First-principles data

Q: What does r²SCAN+U give for tetragonal CoMg<sub>14</sub>O<sub>16</sub>Zn in P4/mmm (temperature: 600 K)?
A: The phonon thermal conductivity is 13 W/mK, the κ<sub>lat</sub> without phonon-isotope scattering is 13 W/mK, the lattice contribution to the thermal conductivity with 100 nm grains is 7.6 W/mK, the lattice contribution to the thermal diffusivity is 3.1 mm²/s, the C<sub>V</sub>/V is 4.10 MJ/(m³ K) and the heat-capacity-weighted anharmonic linewidth-to-frequency ratio in percent is 2.4.

Q: What does r2SCAN give for tetragonal Bi<sub>2</sub>IO<sub>4</sub>Sm in P4/mmm (temperature: 300 K)?
A: The a-axis phonon thermal conductivity κ<sub>ph</sub> is 7.9 W/mK, the b-axis lattice thermal conductivity is 7.9 W/mK and the lattice thermal conductivity along the c axis is 1.2 W/mK.

Task: estimate the r²SCAN+rVV10 result for tetragonal CdMgSe<sub>2</sub> in P-4m2 (temperature: 300 K).
Answer: a-axis phonon thermal conductivity κ<sub>ph</sub> 7.3 W/mK, b-axis lattice thermal conductivity 7.3 W/mK and lattice thermal conductivity along the c axis 6.1 W/mK

Q: What does r2SCAN give for MgSi(BO3)2 in R-3 (at 300 K)?
A: The a-axis phonon thermal conductivity κ<sub>ph</sub> is 30 W/mK, the b-axis lattice thermal conductivity is 30 W/mK and the lattice thermal conductivity along the c axis is 16 W/mK.

Q: What does r²SCAN+U give for orthorhombic CrLaMnO<sub>8</sub>Sr<sub>3</sub> in Amm2 (temperature: 600 K)?
A: The a-axis phonon thermal conductivity κ<sub>ph</sub> is 3.2 W/mK, the b-axis lattice thermal conductivity is 3.2 W/mK and the lattice thermal conductivity along the c axis is 2.7 W/mK.

Task: estimate the r²SCAN+U result for MnPdTeO6 in P-31c (at 600 K).
Answer: phonon thermal conductivity 6.0 W/mK, κ<sub>lat</sub> without phonon-isotope scattering 6.0 W/mK, lattice contribution to the thermal conductivity with 100 nm grains 4.4 W/mK, lattice contribution to the thermal diffusivity 1.8 mm²/s, C<sub>V</sub>/V 3.26 MJ/(m³ K) and heat-capacity-weighted anharmonic linewidth-to-frequency ratio in percent 1.8

Task: estimate the r2SCAN result for monoclinic STeZn<sub>2</sub> in Cm (temperature: 600 K).
Answer: phonon thermal conductivity 4.7 W/mK, κ<sub>lat</sub> without phonon-isotope scattering 4.8 W/mK, lattice contribution to the thermal conductivity with 100 nm grains 2.7 W/mK, lattice contribution to the thermal diffusivity 2.7 mm²/s, C<sub>V</sub>/V 1.72 MJ/(m³ K) and heat-capacity-weighted anharmonic linewidth-to-frequency ratio in percent 4.1

Q: What does r2SCAN give for rhombohedral Cr<sub>3</sub>Cu<sub>2</sub>MnSe<sub>8</sub> in R-3m (temperature: 600 K) (remark: metallic, and in good metals electrons carry most of the heat; the lattice part leaves out scattering by electrons, so may be too high)?
A: The phonon thermal conductivity is 4.9 W/mK, the κ<sub>lat</sub> without phonon-isotope scattering is 4.9 W/mK, the lattice contribution to the thermal conductivity with 100 nm grains is 3.1 W/mK, the lattice contribution to the thermal diffusivity is 2.4 mm²/s, the C<sub>V</sub>/V is 2.04 MJ/(m³ K) and the heat-capacity-weighted anharmonic linewidth-to-frequency ratio in percent is 1.7.

Task: estimate the r²SCAN+U+rVV10 result for rhombohedral Br<sub>3</sub>Fe in R-3 (temperature: 300 K).
Answer: a-axis phonon thermal conductivity κ<sub>ph</sub> 3.1 W/mK, b-axis lattice thermal conductivity 3.1 W/mK and lattice thermal conductivity along the c axis 0.67 W/mK

Task: estimate the r2SCAN result for rhombohedral GaO<sub>6</sub>RhSr<sub>3</sub> in R-3c (temperature: 300 K).
Answer: a-axis phonon thermal conductivity κ<sub>ph</sub> 2.8 W/mK, b-axis lattice thermal conductivity 2.8 W/mK and lattice thermal conductivity along the c axis 4.4 W/mK

Q: What does r2SCAN give for indium β-alumina (Al<sub>11</sub>InO<sub>17</sub>) (temperature: 300 K)?
A: The a-axis phonon thermal conductivity κ<sub>ph</sub> is 8.0 W/mK, the b-axis lattice thermal conductivity is 8.0 W/mK and the lattice thermal conductivity along the c axis is 3.8 W/mK.

Task: estimate the r²SCAN+rVV10 result for orthorhombic Bi<sub>2</sub>CaS<sub>4</sub> in Pnma (temperature: 300 K).
Answer: phonon thermal conductivity 1.5 W/mK, κ<sub>lat</sub> without phonon-isotope scattering 1.5 W/mK, lattice contribution to the thermal conductivity with 100 nm grains 1.2 W/mK, lattice contribution to the thermal diffusivity 0.98 mm²/s, C<sub>V</sub>/V 1.56 MJ/(m³ K) and heat-capacity-weighted anharmonic linewidth-to-frequency ratio in percent 4.1

Q: What does r²SCAN+rVV10 give for triclinic SeTe in P1 (temperature: 300 K)?
A: The a-axis phonon thermal conductivity κ<sub>ph</sub> is 1.3 W/mK, the b-axis lattice thermal conductivity is 1.1 W/mK and the lattice thermal conductivity along the c axis is 2.5 W/mK.

Task: estimate the r2SCAN result for orthorhombic As<sub>2</sub>HLiSr<sub>3</sub> in Pnma (temperature: 300 K).
Answer: phonon thermal conductivity 2.3 W/mK, κ<sub>lat</sub> without phonon-isotope scattering 2.4 W/mK, lattice contribution to the thermal conductivity with 100 nm grains 1.8 W/mK, lattice contribution to the thermal diffusivity 1.6 mm²/s, C<sub>V</sub>/V 1.45 MJ/(m³ K) and heat-capacity-weighted anharmonic linewidth-to-frequency ratio in percent 1.6

Q: What does r2SCAN give for monoclinic Sc<sub>2</sub>Se<sub>3</sub> in C2/m (temperature: 300 K)?
A: The a-axis phonon thermal conductivity κ<sub>ph</sub> is 4.8 W/mK, the b-axis lattice thermal conductivity is 4.4 W/mK and the lattice thermal conductivity along the c axis is 3.9 W/mK.

Q: What does r2SCAN give for orthorhombic AgCaP in Pnma (temperature: 600 K)?
A: The phonon thermal conductivity is 0.89 W/mK, the κ<sub>lat</sub> without phonon-isotope scattering is 0.89 W/mK, the lattice contribution to the thermal conductivity with 100 nm grains is 0.78 W/mK, the lattice contribution to the thermal diffusivity is 0.43 mm²/s, the C<sub>V</sub>/V is 2.04 MJ/(m³ K) and the heat-capacity-weighted anharmonic linewidth-to-frequency ratio in percent is 7.2.

Task: estimate the r2SCAN result for SrSO3 in P21/m (at 600 K).
Answer: a-axis phonon thermal conductivity κ<sub>ph</sub> 1.6 W/mK, b-axis lattice thermal conductivity 1.3 W/mK and lattice thermal conductivity along the c axis 1.1 W/mK

Task: estimate the r²SCAN+rVV10 result for tetragonal AgInSe<sub>4</sub>Sn in I-4 (temperature: 600 K).
Answer: phonon thermal conductivity 0.91 W/mK, κ<sub>lat</sub> without phonon-isotope scattering 0.91 W/mK, lattice contribution to the thermal conductivity with 100 nm grains 0.68 W/mK, lattice contribution to the thermal diffusivity 0.62 mm²/s, C<sub>V</sub>/V 1.47 MJ/(m³ K) and heat-capacity-weighted anharmonic linewidth-to-frequency ratio in percent 5.1

Task: estimate the r²SCAN+rVV10 result for rhombohedral Cl<sub>6</sub>Cs<sub>2</sub>LiSc in R-3m (temperature: 300 K).
Answer: phonon thermal conductivity 0.69 W/mK, κ<sub>lat</sub> without phonon-isotope scattering 0.69 W/mK, lattice contribution to the thermal conductivity with 100 nm grains 0.61 W/mK, lattice contribution to the thermal diffusivity 0.47 mm²/s, C<sub>V</sub>/V 1.46 MJ/(m³ K) and heat-capacity-weighted anharmonic linewidth-to-frequency ratio in percent 7.4

Q: What does r2SCAN give for orthorhombic GeLi<sub>4</sub>O<sub>4</sub> in Cmcm (temperature: 600 K)?
A: The phonon thermal conductivity is 5.0 W/mK, the κ<sub>lat</sub> without phonon-isotope scattering is 5.0 W/mK, the lattice contribution to the thermal conductivity with 100 nm grains is 4.1 W/mK, the lattice contribution to the thermal diffusivity is 1.3 mm²/s, the C<sub>V</sub>/V is 3.94 MJ/(m³ K) and the heat-capacity-weighted anharmonic linewidth-to-frequency ratio in percent is 5.1.

Q: What does r2SCAN give for rosiaite-type O<sub>6</sub>PbSb<sub>2</sub> (temperature: 600 K)?
A: The phonon thermal conductivity is 2.8 W/mK, the κ<sub>lat</sub> without phonon-isotope scattering is 2.8 W/mK, the lattice contribution to the thermal conductivity with 100 nm grains is 2.6 W/mK, the lattice contribution to the thermal diffusivity is 1.1 mm²/s, the C<sub>V</sub>/V is 2.60 MJ/(m³ K) and the heat-capacity-weighted anharmonic linewidth-to-frequency ratio in percent is 2.7.

Q: What does r2SCAN give for orthorhombic AsCa<sub>2</sub>ClO<sub>4</sub> in Pbcm (temperature: 300 K)?
A: The a-axis phonon thermal conductivity κ<sub>ph</sub> is 1.8 W/mK, the b-axis lattice thermal conductivity is 3.2 W/mK and the lattice thermal conductivity along the c axis is 1.9 W/mK.

Task: estimate the r2SCAN result for orthorhombic Mg<sub>2</sub>N<sub>4</sub>SrW in Pmn2<sub>1</sub> (temperature: 300 K).
Answer: a-axis phonon thermal conductivity κ<sub>ph</sub> 13 W/mK, b-axis lattice thermal conductivity 6.4 W/mK and lattice thermal conductivity along the c axis 8.7 W/mK

Q: What does r²SCAN+U give for monoclinic CoO<sub>7</sub>P<sub>2</sub>Sr in P2<sub>1</sub>/c (temperature: 600 K)?
A: The phonon thermal conductivity is 1.5 W/mK, the κ<sub>lat</sub> without phonon-isotope scattering is 1.5 W/mK, the lattice contribution to the thermal conductivity with 100 nm grains is 1.3 W/mK, the lattice contribution to the thermal diffusivity is 0.53 mm²/s, the C<sub>V</sub>/V is 2.83 MJ/(m³ K) and the heat-capacity-weighted anharmonic linewidth-to-frequency ratio in percent is 4.4.

Task: estimate the r2SCAN result for hexagonal GeMn<sub>2</sub> in P6<sub>3</sub>/mmc (temperature: 300 K) (remark: metallic, and in good metals electrons carry most of the heat; the lattice part leaves out scattering by electrons, so may be too high).
Answer: phonon thermal conductivity 4.6 W/mK, κ<sub>lat</sub> without phonon-isotope scattering 4.7 W/mK, lattice contribution to the thermal conductivity with 100 nm grains 4.0 W/mK, lattice contribution to the thermal diffusivity 1.7 mm²/s, C<sub>V</sub>/V 2.71 MJ/(m³ K) and heat-capacity-weighted anharmonic linewidth-to-frequency ratio in percent 1.9

Task: estimate the r²SCAN+U result for monoclinic CuNiO<sub>2</sub> in C2/m (temperature: 300 K).
Answer: a-axis phonon thermal conductivity κ<sub>ph</sub> 23 W/mK, b-axis lattice thermal conductivity 32 W/mK and lattice thermal conductivity along the c axis 31 W/mK

Task: estimate the r²SCAN+rVV10 result for SrCaSe2 in R-3m (at 600 K).
Answer: a-axis phonon thermal conductivity κ<sub>ph</sub> 4.4 W/mK, b-axis lattice thermal conductivity 4.4 W/mK and lattice thermal conductivity along the c axis 4.5 W/mK

Task: estimate the r2SCAN result for LiSiON in Pca21 (at 300 K).
Answer: phonon thermal conductivity 22 W/mK, κ<sub>lat</sub> without phonon-isotope scattering 22 W/mK, lattice contribution to the thermal conductivity with 100 nm grains 12 W/mK, lattice contribution to the thermal diffusivity 8.3 mm²/s, C<sub>V</sub>/V 2.59 MJ/(m³ K) and heat-capacity-weighted anharmonic linewidth-to-frequency ratio in percent 0.80

Task: estimate the r²SCAN+rVV10 result for orthorhombic LiSbSr in Pnma (temperature: 300 K).
Answer: phonon thermal conductivity 3.5 W/mK, κ<sub>lat</sub> without phonon-isotope scattering 3.5 W/mK, lattice contribution to the thermal conductivity with 100 nm grains 2.6 W/mK, lattice contribution to the thermal diffusivity 2.4 mm²/s, C<sub>V</sub>/V 1.43 MJ/(m³ K) and heat-capacity-weighted anharmonic linewidth-to-frequency ratio in percent 1.9

Task: estimate the r²SCAN+U result for orthorhombic MoO<sub>5</sub>Y<sub>2</sub> in Pnma (temperature: 600 K).
Answer: phonon thermal conductivity 4.2 W/mK, κ<sub>lat</sub> without phonon-isotope scattering 4.3 W/mK, lattice contribution to the thermal conductivity with 100 nm grains 3.4 W/mK, lattice contribution to the thermal diffusivity 1.2 mm²/s, C<sub>V</sub>/V 3.40 MJ/(m³ K) and heat-capacity-weighted anharmonic linewidth-to-frequency ratio in percent 3.6

Q: What does r²SCAN+U give for monoclinic CrO<sub>7</sub>P<sub>2</sub>Sr in P2<sub>1</sub>/c (temperature: 300 K)?
A: The a-axis phonon thermal conductivity κ<sub>ph</sub> is 2.3 W/mK, the b-axis lattice thermal conductivity is 2.5 W/mK and the lattice thermal conductivity along the c axis is 2.5 W/mK.

Q: What does r²SCAN+rVV10 give for rucklidgeite (Bi<sub>2</sub>PbTe<sub>4</sub>) (temperature: 300 K)?
A: The phonon thermal conductivity is 1.3 W/mK, the κ<sub>lat</sub> without phonon-isotope scattering is 1.3 W/mK, the lattice contribution to the thermal conductivity with 100 nm grains is 0.96 W/mK, the lattice contribution to the thermal diffusivity is 1.1 mm²/s, the C<sub>V</sub>/V is 1.18 MJ/(m³ K) and the heat-capacity-weighted anharmonic linewidth-to-frequency ratio in percent is 2.5.